{"formula": "4H-silicon carbide", "sg": "P63mc, #186", "case": "Ca on the C site (CaC), 4H polytype, hexagonal (h) C site, charge +2, Ca relaxed off the site, no free-carrier scattering, averaged over directions", "xc": "r2SCAN + T-matrix and Boltzmann transport", "remark": "this method missed its lab check on dopants that give free carriers; the defect's scattering is probably a little low; may not be converged in the phonon mesh; rough, as its electronic state depends on the k-points", "300 K lattice thermal conductivity at a defect density of 1E17 cm-3 [W/m·K]": 425, "k_L (300 K, defect conc. 1e18 cm⁻³) [W/m·K]": 398, "lattice thermal conductivity at room temperature for a defect concentration of 1 × 10¹⁹ cm⁻³ [W/m·K]": 296, "phononic thermal conductivity at room temperature with 1 × 10²⁰ defects per cubic centimeter [W/m·K]": 144}
{"formula": "silicon", "sg": "Fd-3m, #227", "case": "Ge interstitial at the Lomer dislocation, Burgers vector 1/2⟨110⟩, line along ⟨110⟩, glide plane (001), core structure: 5/7 ring, one defect per 15.4 Å of line", "xc": "r²SCAN", "remark": "the crystal between the cell's cores is strongly sheared", "Ge nearest-neighbour distance at the dislocation core (q = 0) [Å]": 2.36, "q_Löwdin(Ge) at the dislocation core, defect charge q = 0 [e]": 0.04, "distance from the dislocation core center to the most stable site, q = 0 [Å]": 1.2, "ΔV/V (Voronoi) of its most favorable site in the clean core (q = 0) [%]": 9.0}
{"formula": "ferroelectric LiNbO3", "sg": "R3c", "case": "Ir on Li's site", "xc": "r2SCAN with HSE06 band edges", "remark": "spin-orbit coupling matters here, and is left out; less sure for a partly filled d or f shell; an unsure finite-size correction; the carriers may be the host's own; a charge may not be stable; the host's gap is unsure", "transition level ε(+6/+5) measured from the VBM [eV]": 0.46, "transition level ε(+6/+5) measured down from the CBM [eV]": 4.57}
{"formula": "adsorbed CH3CH(CH3)NCHCNCH(CH3)CH3 on CoSi(100) (mixed Co/Si termination, 12.8 Si/nm² preadsorbed)", "case": "1.56 nm² cell", "xc": "RPBE//rev-vdW-DF2", "remark": "the same calculation in rev-vdW-DF2 missed its lab check on clean surfaces", "formation energy (gas-phase references: CH4, NH3, H2) [eV]": 8.96, "ΔΔE_ads vs. clean surface (positive = weaker binding) [eV]": -0.11}
{"formula": "the gas-phase dissociation CoCp(CO)(py) → Co(CO)(py) + Cp", "case": "py: pyridine", "xc": "ωB97M-V//ωB97X-D3(BJ)", "remark": "not checked against measurements; a ground state's spin is unsure", "bond strength (BDE, 0 K) [eV]": 2.90}
{"formula": "HfO2 + 6.25 at.% Mg (cation basis), orthorhombic Pbca, antipolar, with 3.12% of O sites empty to balance the dopant charge", "case": "clamped to the polar phase's (111) plane at 0% biaxial strain, in its own lowest orientation, one quasi-random Hf30Mg2O62 cell", "xc": "r2SCAN+rVV10", "remark": "not checked against measurements", "shortest axis of the pseudocubic unit cell [Å]": 5.011, "pseudocubic lattice parameter b_pc, with a_pc ≤ b_pc ≤ c_pc [Å]": 5.072, "largest pseudocubic lattice parameter [Å]": 5.199}
{"formula": "amorphous In-Ga-Zn-O (In:Ga:Zn = 2:3:1)", "case": "In atom (neighbours O at 2.10, 2.11, 2.14, 2.16, 2.31 and 2.37 Å; nearest metal In at 2.99 Å; 4.02 Å from the defect) at an O vacancy with one H 3.3 Å away (charge 0; as H on metal; the missing O was bonded to 2 In, 1 Ga and 1 Zn; the metals nearest to the vacant site are In at 1.9 Å, In at 2.0 Å, In at 2.6 Å, In at 2.8 Å and Ga at 3.4 Å)", "xc": "r²SCAN", "remark": "a learned potential made the glass; this form is never the stable one in HSE06", "s-projected atomic spin population (PAW sphere) [electrons]": 0.002, "l = 1 projected spin population in the atom's PAW augmentation sphere [electrons]": 0.000, "on-site d spin population (PAW sphere) [electrons]": 0.000}
{"formula": "bare Ge(100), with buckled dimers (p(2×2))", "case": "C atom (bonded to H and 2 C, and to Ge of the surface) of intact adsorbed pyrrole, coverage 0.78 per nm²", "xc": "r2SCAN+rVV10", "length of the C–H bond [Å]": 1.08, "shortest C–C bond length [Å]": 1.41, "longest C–C bond length [Å]": 1.44, "length of the C-Ge bond to the substrate [Å]": 2.33, "z − z(top heavy atom of the adsorbate-free surface) [Å]": 1.6}
{"formula": "Ni3Si", "sg": "Pm-3m", "case": "Pt migration by the vacancy mechanism, on Ni's site, paired with a vacancy of Ni", "xc": "r²SCAN", "QTAIM charge of Pt in the ground-state configuration [e]": -1.09, "Pt magnetic moment in the lowest-energy configuration [Bohr magnetons]": 0, "defect relaxation volume in the ground state [Å3]": 2.6, "minimum Pt-Si distance in the ground state [Å]": 2.43, "minimum Pt-Ni distance in the ground state [Å]": 2.49}
{"formula": "a-Ga-Zn-O (cation ratio Ga:Zn = 1:1)", "case": "hydroxyl's O at interstitial H (charge +1)", "xc": "HSE06 ΔSCF on r2SCAN geometries", "remark": "a learned potential made the glass; without the cell's charged background, about 0.2 eV higher per unit of positive charge; some sites include a lasting rearrangement of the glass", "mean O 1s core-level binding-energy shift over 32 sites (relative to the O mean in the defect-free film) [eV]": 1.50, "ΔBE(O 1s) relative to the O mean in the defect-free film (min of 32 sites) [eV]": 0.78, "highest O 1s core-level shift among 32 sites, relative to the mean O 1s binding energy of the defect-free film [eV]": 2.26, "average O 1s binding energy shift of the 6 O atoms coordinated by 2 Ga, with respect to the O average in the defect-free film [eV]": 1.77, "ΔE_B(O 1s) averaged over the 12 sites with a first coordination shell of 1 Ga and 1 Zn, measured from the mean O value in the film without defects [eV]": 1.43, "ΔE_B(O 1s) averaged over the 9 sites with a first coordination shell of 1 Ga and 2 Zn, measured from the mean O value in the film without defects [eV]": 1.33}
{"formula": "a-In-Ga-O (cation ratio In:Ga = 1:1)", "case": "In atom (bonded to 7 O; to 6 O without the defect; 3.84 Å from the defect) at an O vacancy (charge +2; the missing O was bonded to 3 In and 1 Ga; nearest metals In at 2.0 Å, In at 2.1 Å, Ga at 2.3 Å, In at 2.5 Å and Ga at 3.3 Å)", "xc": "r²SCAN", "remark": "not checked against measurements; a learned potential made the glass; without the cell's charged background, about 0.2 eV higher per unit of positive charge; with the core hole its sign may differ", "initial-state In 1s core-level shift (CLS) from the mean In binding energy in the defect-free film [eV]": -0.09, "initial-state indium 1s core-electron binding energy minus that of the same atom without the defect [eV]": 0.09}
{"formula": "Mn substituting for Al at the coincidence interface of RuAl(110) with Ti(0001)", "case": "substituting on the most compressed Al site, one solute atom per 1.26 nm², matched at 10:18 surface cells, rotated by 5.3°, Ti strained by -2.2% and -4.2%", "xc": "r²SCAN", "remark": "not checked against measurements; an idealized interface, with no sites tried inside the Ti; a lower structure may exist; a lower, rearranged form isn't counted", "impurity segregation energy with respect to a substitutional lattice site in bulk RuAl (negative if bound) [eV]": 0.06}
{"formula": "dissociation of adsorbed Ta(NH3)Br5 to adsorbed TaBr5 and NH3 on N-terminated ε-TaN(10-11)", "xc": "rev-vdW-DF2", "remark": "this method missed its lab check; the path may rise further; only an estimate, as no saddle converged; a reactant or product has no intact minimum; further bonds break past the saddle", "forward barrier E_a,fwd, referenced to the adsorbed reactant [eV]": 0.26}
{"formula": "Fe at the Mo(110)/TiN(111) coincidence interface with Ti-terminated TiN", "case": "one solute atom per 0.98 nm², matched at 14:13 surface cells, rotated by 0.8°, TiN strained by 0.2% and -2.7%", "xc": "r²SCAN", "remark": "not checked against measurements; an idealized interface, with no sites tried inside the TiN", "energy change on moving the solute from a substitutional site in bulk Mo to the most stable segregation site [eV]": -0.14}
{"formula": "•N≡Ga3 dangling bond with an added H, near the interface of Si3N4 on polar-face GaN", "case": "1.0 Å into the GaN from interface 2, the N face, (000-1), of GaN against Si3N4", "xc": "HISS", "remark": "one site in one model; shallow levels aren't counted; a lower structure may be missing; a form with H as a separate proton is probably lower", "charge state stable throughout the band gap of GaN [e]": 0.00}
{"formula": "amorphous Ga-Zn oxide (Ga:Zn = 1:5)", "case": "Zn atom (bonded to 4 O; 3.91 Å from the defect) at an O vacancy with one H 2.6 Å away (charge -1; as H on metal; the missing O was bonded to 1 Ga and 2 Zn; the metals nearest to the vacant site are Zn at 1.4 Å, Zn at 1.5 Å, Zn at 1.8 Å, Ga at 2.5 Å and Zn at 2.9 Å)", "xc": "r²SCAN", "remark": "such values missed their lab check; a learned potential made the glass; it may ionize in a larger cell; metals trap two of the electrons, and in HSE06 such forms are almost never as stable as charge +1", "⁶⁷Zn quadrupolar coupling constant C_Q [MHz]": -14.7, "electric-field-gradient (EFG) asymmetry η": 0.66}